{"formula": "CsCuPTe2Se", "sg": "P21/c", "xc": "Boltzmann equation in the hybrid HSE06", "proportion of lattice thermal conductivity due to interband phonon tunnelling at 300 K (Boltzmann transport, HSE06) [%]": 20.00, "κ_L anisotropy (max/min) at 300 K from the HSE06 phonon BTE": 3.71, "lattice thermal conductivity along the least conductive direction at 300 K (BTE, HSE06) [W/(m K)]": 0.21, "average phonon broadening relative to mode frequency at 300 K from the BTE with the HSE06 hybrid functional [%]": 4.00, "orientation-averaged phonon thermal conductivity at 300 K calculated with the HSE06 hybrid functional [W/(m K)]": 0.46}
{"formula": "BaNiO3", "sg": "Pnma", "xc": "Boltzmann equation in the hybrid HSE06", "proportion of lattice thermal conductivity due to interband phonon tunnelling at 300 K (Boltzmann transport, HSE06) [%]": 4.12, "κ_L,max/κ_L,min (HSE06, 300 K)": 14.1, "smallest principal value of the lattice thermal conductivity tensor at 300 K (HSE06) [W/(m K)]": 2.76, "average frequency-normalised phonon broadening at 300 K at the HSE06 level [%]": 1.3, "HSE06-BTE ⟨κ_l⟩ at 300 K [W/(m K)]": 14.89}
{"formula": "β-Ga2O3", "sg": "C2/m", "experiment": "thermal conductivity = 0.2 W/(cm K), or 20 W/(m K) (β)", "xc": "Boltzmann equation in the hybrid HSE06", "proportion of lattice thermal conductivity due to interband phonon tunnelling at 300 K (Boltzmann transport, HSE06) [%]": 2.02, "κ_L anisotropy (max/min) at 300 K from the HSE06 phonon BTE": 1.65, "smallest principal value of the lattice thermal conductivity tensor at 300 K (HSE06) [W/(m K)]": 12.6, "average phonon broadening relative to mode frequency at 300 K from the BTE with the HSE06 hybrid functional [%]": 1.42, "HSE06-BTE ⟨κ_l⟩ at 300 K [W/(m K)]": 16.35}
{"formula": "Li2CuSb", "sg": "P63/mmc", "xc": "Boltzmann equation in the hybrid HSE06", "proportion of lattice thermal conductivity due to interband phonon tunnelling at 300 K (Boltzmann transport, HSE06) [%]": 2.80, "average frequency-normalised phonon broadening at 300 K at the HSE06 level [%]": 3.9}